According to ωB97X-D3(BJ), gaseous GaHEt2 (name: diethylhydridogallium) has a gallium–hydrogen distance (centre to ligand) of 1.580 Å, a gallium–carbon distance (centre to ligand) of 1.973 Å, an angle C-Ga-C of 120 degrees and a C–Ga–H valence angle of 120 degrees.

According to r2SCAN, hexagonal close-packed ruthenium (0001) with a thin melt-quenched Al2O3 cap layer (layer coverage 49 nm⁻², mean over 2 configurations, surface supercell area 101 Å²) (remark: not checked against measurements; a learned potential made the layer) has a k∥-conserving fraction of electron reflection of 0.56 and an interband reflection probability of electrons of 0.37.

At the HSE06-D3(BJ)//r2SCAN+rVV10 level, the reaction O-H* + Hf(NMe2)4 → O-Hf(NMe2)3* + HNMe2 (Hf(NMe2)4 = tetrakis(dimethylamido)hafnium) at a full inhibitor layer of hexamethyldisilazane (bound by SiMe3(NHSiMe3) + H* → SiC3H9* + SiC3H11N; 2.5 per nm²) on amorphous HfO2 with 6.7 OH/nm² (1.19 nm² supercell) (remark: not checked against measurements; one patch of a glass that a learned potential made; the top may be a constrained point on the way into the layer) shows a transition-state energy relative to the separated reactants of 0.68 eV, an activation energy from the adsorbed state of 1.60 eV and a change in transition-state energy due to the inhibitor (inhibited − uninhibited, most favorable site on each) of 2.73 eV.

According to harmonic transition-state theory on RPBE//rev-vdW-DF2, the surface reaction MoCl4* + Zn* ⟶ MoCl3* + ZnCl* on the Mo(110) slab (remark: only an estimate, as no saddle converged) has a log10 of the forward rate constant in site⁻¹ s⁻¹ at 200 °C and unit coverages of 6.0, a log10 of the forward rate constant in site⁻¹ s⁻¹ at 300 °C and unit coverages of 7.4, a log10 of the forward rate constant in site⁻¹ s⁻¹ at 400 °C and unit coverages of 8.4 and a log₁₀(k_−1/s⁻¹), reverse step, per site with θ = 1 for each reacting adsorbate, T = 300 °C of 11.7.

At the r2SCAN level, a H–C defect pair (H_{i}–C_{i}) in c-Si (charge -1, C1 symmetry, local vibrational mode: the 6th highest of 6) shows a kinetic energy fraction of the mode localized on a Si neighbor at 1.89 Å from the defect C of 0.23, a fraction of the mode's kinetic energy localized on the defect's C atom of 0.18, a mode KE fraction on one Si at 1.88 Å from defect C (higher of 2 values) of 0.15, a fraction of the mode's kinetic energy on a Si atom 1.88 Å from the defect's C atom (smaller fraction of 2 such atoms) of 0.14, a modal KE fraction (nearby Si, higher value of 2) of 0.08 and a mode kinetic energy fraction on the smaller contributor of 2 nearby Si atoms of 0.07.

According to HSE06, Be on the Al site in ordered Sc0.125Al0.875N (Cm) (alloy with ordered site occupancy, 2a crystallographic site with 4 adjacent nitrogen atoms, 1.91 Å away on average) (remark: not checked against measurements) has a zero-phonon line for electron capture in charge state 0 of 4.01 eV, a reorganization energy for electron capture by the q = 0 defect of 0.83 eV, a ⟨ħω⟩ (e⁻ capture, initial q = 0) of 71 meV, a lower-bound Huang-Rhys factor for capture of an electron by the defect with charge 0 of 11.6, a classical electron capture barrier ΔEb (initial charge 0) of 3.06 eV and a PL band maximum ħω_max for radiative capture of a CBM electron in charge state 0 of 3.18 eV.

At the HSE06 level, O-vacancy defect near the interface of an amorphous Al2O3 film on amorphous In3GaZn2O8 (within a-In3GaZn2O8, 4.2 Å beyond interface 2, first shell of 3 In) (remark: one site in one model; one charge is only metastable; the glass itself may hold the carrier; the defect moves or rebonds away from this site; not converged with the cell's size; a lower structure may be missing; this method missed its lab check; includes rebonding) shows a mass-weighted distortion ΔQ (+2/0) of 31.5 amu^½ Å.

At the r2SCAN level, Sn2RhCa (Cmcm) (r2SCAN-relaxed structure, a < c < b) shows a ballistic conductance per unit area across the (001) plane of 0.380 ×10¹⁵ S/m², a ballistic conductance per unit area across the (100) plane of 0.448 ×10¹⁵ S/m², a ballistic conductance per unit area across the (010) plane of 0.307 ×10¹⁵ S/m², a ballistic conductance per unit area across the (110) plane of 0.436 ×10¹⁵ S/m², a ballistic conductance per unit area across the (101) plane of 0.440 ×10¹⁵ S/m² and a ballistic conductance per unit area across the (011) plane of 0.377 ×10¹⁵ S/m².

At the r2SCAN ΔSCF on r2SCAN+rVV10 geometries level, a surface Al atom (bonded to 6 Ru and 4 Al; level with the surface's top heavy atom; one of 8 alike) of clean RuAl(110) slab (remark: its lab check passed, but had no case like this) shows an Al 2p3/2 CLS relative to the substrate component of 0.09 eV, an Al 2p3/2 XPS shift due to initial-state effects, measured from the substrate's own peak of 0.34 eV and a final-state component of the Al 2p3/2 CLS (referenced to the substrate line) of -0.25 eV.

According to transition-state theory on HSE06-D3(BJ)//r2SCAN+rVV10, the reaction O-H* + Hf(NO3)4 → O-Hf(NO3)3* + HNO3 on amorphous TiO2 with 4.1 OH/nm² (cell footprint 1.46 nm², gas pressure set to 10 Pa) (remark: not checked against measurements; one patch of a glass that a learned potential made) has an Arrhenius desorption energy E_des of the gaseous product, T = 250 °C of 0.74 eV and a common logarithm of k_des in s⁻¹ for the volatile product at 250 °C of 11.1.

At the r2SCAN+rVV10 level, a vacuum-separated Hf0.5Zr0.5O2 (111) slab containing 5 cation layers and constructed from the monoclinic structure (space group P21/c) (alternating Hf and Zr planes, -3% biaxial strain, clean surfaces) (remark: not checked against measurements) shows an E_surf (mean of both faces, relative to the equally strained crystal) of 1.54 J m⁻², an energy with respect to strain-free monoclinic bulk (P21/c) of 512.0 meV per cation, a ΔE_bulk of the parent crystal at the same strain vs. the strain-free m-phase (P21/c) of 67.9 meV per cation and a vacuum-level difference ΔE_vac between the two sides (absolute value) of 0.04 eV.

According to r2SCAN, a Si dangling bond (backed by three Si, a model of the Pb1 centre) near the interface of SiO2 on (001)-oriented Si (structure model 3) (z = 1.1 Å into Si, with z = 0 at interface 1) (remark: one site in one model; shallow levels aren't counted) has a charge state stable for all Fermi levels in the Si band gap of 0.00 e.

At the rev-vdW-DF2 level, the Al(CH3CH(CH2)CH3)I fragment adsorbed on the aluminum-terminated (110) surface of Al3Ta shows a shortest adsorbate-to-substrate Al–Ta bond distance of 2.70 Å, a shortest Al-Al bond length at the adsorbate/surface interface of 2.83 Å, a shortest adsorbate-to-substrate I–Al bond distance of 2.84 Å, an intra-adsorbate Al–C bond length of 2.00 Å, a largest C-C bond length inside the adsorbate of 1.54 Å and an intra-adsorbate Al–I bond length of 2.75 Å.

According to r2SCAN, a Zn atom (bonded to 3 O; to 4 O without the defect; 2.32 Å from the defect) at an O vacancy (charge 0; the missing O was bonded to 1 In, 1 Ga and 1 Zn; nearest metals In at 1.4 Å, Ga at 1.6 Å, Zn at 2.3 Å, Zn at 2.8 Å and Zn at 3.0 Å) in InGaZnO4 with an amorphous structure (remark: not checked against measurements; a learned potential made the glass; with the core hole its sign may differ) has an initial-state ΔBE(Zn 1s) vs. the Zn mean in the defect-free film of 1.14 eV and an initial-state zinc 1s core-electron binding energy minus that of the same atom without the defect of 1.11 eV.

According to PBEsol + Landauer transport, Cl at the Σ3(111)[1-10] symmetric tilt CTB of fcc Ir (occupying Ir lattice sites, 5.21 solutes per nm²) (remark: the same calculation in r2SCAN missed its lab check on pure metals' clean boundaries; the solute changed the boundary's structure; may not be converged) has an added area-specific resistance vs. the undoped boundary of 0.693 fΩ m², an area-specific resistance of 0.789 fΩ m², an average probability of electron reflection of 60.2 % and a Landauer conductance per unit cross-sectional area of 0.7628 ×10¹⁵ S/m².

At the scalar-relativistic r2SCAN level, an isolated Cu⁰–Re⁰ atom pair (best candidate found for the electronic ground state) shows an excitation energy from the lowest to the next electron configuration found at 1.2 Å of 0.08 eV, an excitation energy from the lowest to the next electron configuration found at 1.3 Å of 0.40 eV, an excitation energy from the lowest to the next electron configuration found at 1.4 Å of 0.32 eV, an excitation energy from the lowest to the next electron configuration found at 1.5 Å of 0.05 eV, an excitation energy from the lowest to the next electron configuration found at 1.6 Å of 0.20 eV and an excitation energy from the lowest to the next electron configuration found at 1.8 Å of 0.17 eV.

According to ωB97X-D3(BJ), gaseous AlMe3(NCMe) (name: (acetonitrile)trimethylaluminium) has a vibrational zero-point energy of 4.195 eV.

According to ωB97M-V//ωB97X-D3(BJ), the gas-phase ligand exchange TaI5 + Si2H6 → TaHI4 + SiH3SiH2I (remark: not checked against measurements) has an enthalpy change from reactants to products at 298 K of 9.0 kJ mol⁻¹, a reaction free energy ΔG at 100 °C and 1 bar of -2.3 kJ mol⁻¹, a reaction free energy ΔG at 200 °C and 1 bar of -5.5 kJ mol⁻¹, a reaction free energy ΔG at 300 °C and 1 bar of -8.7 kJ mol⁻¹ and a reaction free energy ΔG at 400 °C and 1 bar of -11.9 kJ mol⁻¹.

According to ωB97M-V//PBE0-D3(BJ), gaseous In(OtBu) has a spin multiplicity of the lowest-energy spin state of 1.

According to PBEsol, the [011] step on the (100) surface of Rh (Fm-3m) (unreconstructed monatomic step, vicinal (5 -1 1) surface, terrace width 6.7 Å, Rh atom with coordination number 10 (cutoff 3.20 Å)) has an atomic shift from the bulk-truncated position perpendicular to the vicinal plane (positive toward the vacuum) of 0.05 Å, a mean bond-length relaxation (d − d_bulk)/d_bulk of -0.4 % and a centre of gravity of the occupied d states referenced to the Fermi energy of -2.73 eV.

At the RPBE at r2SCAN's lattice level, a C–Sc defect pair (C_{i}–Sc_{Si}) in 4H-SiC (P63mc) (4H polytype, charge -2, Cs symmetry, local vibrational mode: the highest of 3, mainly a stretch of C-C) shows a ν_harm of 1469 cm^-1.

According to transition-state theory on HSE06//r2SCAN+rVV10 with r2SCAN+rVV10's prefactor, a single Si adatom on bare GaN(10-10) (remark: the same calculation in r2SCAN+rVV10 missed its lab check on barriers; the adatom is metastable, as it's lower once it enters or rearranges the surface; the prefactor is assumed, and may be tenfold off) has an adatom hop rate per path along the easy diffusion direction at 25 °C of 8200 s⁻¹, an adatom hop rate per path along the easy diffusion direction at 100 °C of 430000 s⁻¹, an adatom hop rate per path along the easy diffusion direction at 250 °C of 4e+07 s⁻¹ and an adatom hop rate per path along the easy diffusion direction at 400 °C of 5e+08 s⁻¹.

At the a collision-limit estimate on PBE0-D3(BJ) level, the gas-phase reaction TeCl(NiPr2) → TeCl + NiPr2 (remark: not checked against measurements; spin-orbit coupling is treated only roughly) shows a log10 k∞ (s⁻¹), upper bound, 200 °C of -2.0, a log10 k∞ (s⁻¹), upper bound, 300 °C of 1.7 and a log10 k∞ (s⁻¹), upper bound, 400 °C of 4.2.

According to r2SCAN+rVV10, a 5-layer stack of BN in Ab Ca Ab Ba Ac stacking (registry given bottom first, anions in caps) (remark: not checked against measurements) has a mean electrostatic potential at the atomic positions in layer 2 referenced to that in layer 1 (bottom layer counted first) of -90.4 mV, an interlayer charge transfer (electrons moving from layer 1 up to layer 2) of 2.99 ×10¹² cm⁻², a mean electrostatic potential at the atomic positions in layer 3 referenced to that in layer 2 (bottom layer counted first) of 121.7 mV, an interlayer charge transfer (electrons moving from layer 2 up to layer 3) of -3.28 ×10¹² cm⁻², a mean electrostatic potential at the atomic positions in layer 4 referenced to that in layer 3 (bottom layer counted first) of 2.8 mV and an interlayer charge transfer (electrons moving from layer 3 up to layer 4) of 0.02 ×10¹² cm⁻².

According to LDA, tetragonal HfO2 (P42/nmc) whose cation sites are 12.5% Y and 6.25% Ce and whose O sites are 3.12% vacant for charge compensation (zero stress, one Hf26Y4Ce2O62 special quasirandom structure (SQS)) (remark: the same calculation in r2SCAN+rVV10 missed its lab check; the polar phase is strongly distorted; the tetragonal cell is distorted, and is tetragonal only on average) has an energy difference from the polar Pca2_1 phase, E − E(Pca2_1) of -7.4 meV per formula unit.

At the transition-state theory on RPBE//r2SCAN+rVV10 level, the etch step *WI3 + *I → WI4(g) (the W is an adatom, and takes I from the terrace) on W(110) with 3.5 I per nm² on its terrace (1.13 nm² cell) (remark: not checked against measurements; other bonds change too; the products lie above the transition state) shows a decimal logarithm of the rate constant for surmounting the barrier (s⁻¹) at T = 25 °C of 8.4, a decimal logarithm of the rate constant for surmounting the barrier (s⁻¹) at T = 250 °C of 10.1 and a decimal logarithm of the rate constant for surmounting the barrier (s⁻¹) at T = 600 °C of 11.1.

At the PBE0-D3(BJ)/SMD//B3LYP-D4 level, the aqueous-phase reaction between HF and SiF(NHSiH3)3 forming SiF2(NHSiH3)2 and SiH3(NH2) (1 molar in pure water, molecules treated as undissociated, explicit solvent omitted) (remark: checked against only a few measurements; the continuum hydrates HF too weakly) shows a ΔG_rxn at 25 °C of -61.6 kJ mol⁻¹.

At the transition-state theory on optB88-vdW//r2SCAN+rVV10 level, the reaction HfCl4 → HfCl3* + Cl* at a full inhibitor layer of iodoethane (bound by EtI → C2H4* + I* + ½ H2; 2.5 per nm²) on clean Ru(0001) (cell footprint 1.57 nm², gas pressure set to 10 Pa) (remark: not checked against measurements; an unconfirmed saddle; the inhibitors move aside, over an unknown barrier; with estimated vibrations) shows an Arrhenius activation energy of the reaction from the adsorbed state at 250 °C of 0.89 eV, a log10 of the first-order rate constant for reaction of the adsorbed species, in s⁻¹, at 250 °C of 4.6, a base-10 logarithm of the reverse rate coefficient in s⁻¹ at 250 °C of 3.6 and a log10 of the forward rate per site in s⁻¹ at 250 °C, ignoring the reverse reaction of -5.4.

According to PBEsol on HSE06 geometries, the mean line of the regular O atoms inside the amorphous InGaZnO4 in a stack of HfO2 on InGaZnO4 (both amorphous) (remark: one small model of the interface) has an atom-to-atom standard deviation σ of the O 1s chemical shift (initial state) of 0.35 eV.

According to harmonic transition-state theory on r2SCAN+rVV10//rev-vdW-DF2, the reaction Cu(iPr-amd)* → Cu* + iPr-amd* on Al-terminated θ-CuAl2(001) precovered with 15.9 Al per nm² (1.83 nm² cell, iPr-amd: N,N'-diisopropylacetamidinate) (remark: the same calculation in rev-vdW-DF2 missed its lab check on clean surfaces' barriers; the barrier may be too high, as the path starts above the reactants' lowest state; the saddle has no imaginary mode on a rigid slab; may be too fast, as any rise to the separated fragments isn't counted) has a log10 k_fwd (s⁻¹) at 200 °C of 8.5, a log10 k_fwd (s⁻¹) at 300 °C of 9.3, a log10 k_fwd (s⁻¹) at 400 °C of 9.9 and a log10 of the reactive uptake coefficient per gas-surface collision at T = 300 °C of 0.0.

At the r2SCAN+rVV10//rev-vdW-DF2 level, IrSi(101) surface (Pnma) (outer planes as cut: Ir2/Ir2/Si/Si at depths of 0.0/1.7/1.9/2.5 Å, axes: 5.6 × 3.3 × 6.3 Å) (remark: not checked against measurements) shows an E_surf (at mid-range chemical potentials) of 4.62 J m⁻².

At the r2SCAN+rVV10 level, a surface O atom (bonded to 3 Zr, and to Si of the adsorbate; 0.2 Å below the adsorbate-free surface's top heavy atom) beside reacted Si2Cl6 (split into Cl4Si2 (on O and Zr) and 2 × Cl (on Zr)) on bare monoclinic-phase ZrO2 (-111) substrate (adsorption density 0.75 nm⁻²) (remark: other products may be lower) shows a smallest bond length d(O–Zr) of 2.25 Å, a distance from O to its farthest bonded Zr neighbor of 2.52 Å and a r(O_surf–Si_ads) of 1.64 Å.